Computed values

Compound, Space group, Case, Method, Result
YI3, -, "sheet, on the lattice of SbI3", GGA-PBE, lowest zone-centre optic mode frequency (negative when imaginary) 29.08 1/cm
orthorhombic ZnSiN2, Pna21, "+1.5% uniaxial strain along [100], other dimensions held", r2SCAN+rVV10, harmonic average of the effective mass of holes over crystal directions 1.133 m_0
Nb4TaN5, I4/mmm, -, PET-OMat-S (machine-learned potential), formation energy -0.96 eV atom⁻¹
ScGaN2, P4/mmm, -, LDA, bulk modulus 224 GPa